ZrGaSi [Cmcm, no. 63] / DFT (r2SCAN) / electrons per atom (filled shells, Zr 4d) 3.3 / band centre from the Fermi level (filled shells, Zr 4d) -2.29 eV / electrons per atom (filled shells, Ga 4s) 1.1 / band centre from the Fermi level (filled shells, Ga 4s) -6.06 eV / electrons per atom (filled shells, Ga 4p) 2.1 / band centre from the Fermi level (filled shells, Ga 4p) -2.98 eV
BaPd₂GaSb [P4/nmm, no. 129] / DFT (r2SCAN) / electrons per atom (filled shells, Ba 5p) 6.0 / band centre from the Fermi level (filled shells, Ba 5p) -13.31 eV / electrons per atom (filled shells, Pd 4d) 9.4 / band centre from the Fermi level (filled shells, Pd 4d) -3.08 eV / electrons per atom (filled shells, Ga 4s) 1.4 / band centre from the Fermi level (filled shells, Ga 4s) -6.24 eV
Y2Pt4GaAl [P-3m1] / DFT (r2SCAN) / electrons per atom (filled shells, Y 4d) 2.0 / band centre from the Fermi level (filled shells, Y 4d) -2.93 eV / electrons per atom (filled shells, Pt 5d) 9.0 / band centre from the Fermi level (filled shells, Pt 5d) -3.50 eV / electrons per atom (filled shells, Ga 4s) 1.2 / band centre from the Fermi level (filled shells, Ga 4s) -7.12 eV
Y₄Rh₇Sb₆ [Im3̄m, no. 229] / DFT (r2SCAN) / electrons per atom (filled shells, Sb 5p) 3.4 / band centre from the Fermi level (filled shells, Sb 5p) -4.18 eV
Li₃BiS₃ [R3̄, no. 148] / DFT (r2SCAN) / electrons per atom (filled shells, Bi 6s) 1.9 / band centre from the valence band top (filled shells, Bi 6s) -9.65 eV / electrons per atom (filled shells, Bi 6p) 2.1 / electrons per atom (filled shells, S 3p) 5.1 / band centre from the valence band top (filled shells, S 3p) -1.81 eV
ScPt₃Si₂ [C2/m, no. 12] / DFT (r2SCAN) / electrons per atom (filled shells, Sc 3d) 1.8 / band centre from the Fermi level (filled shells, Sc 3d) -2.59 eV / electrons per atom (filled shells, Pt 5d) 9.0 / band centre from the Fermi level (filled shells, Pt 5d) -4.42 eV / electrons per atom (filled shells, Si 3p) 3.0 / band centre from the Fermi level (filled shells, Si 3p) -4.72 eV
Hf₂V₂GeSi [P4mm, no. 99] / DFT (r2SCAN) / electrons per atom (filled shells, Ge 4p) 3.2 / band centre from the Fermi level (filled shells, Ge 4p) -3.28 eV / electrons per atom (filled shells, Si 3p) 3.1 / band centre from the Fermi level (filled shells, Si 3p) -3.23 eV
Tl₂ThSnS₄ [P2/m, no. 10] / r2SCAN+rVV10 / electrons per atom (filled shells, Sn 5s) 1.9 / band centre from the valence band top (filled shells, Sn 5s) -5.28 eV / electrons per atom (filled shells, Sn 5p) 1.6 / electrons per atom (filled shells, S 3p) 4.6 / band centre from the valence band top (filled shells, S 3p) -2.95 eV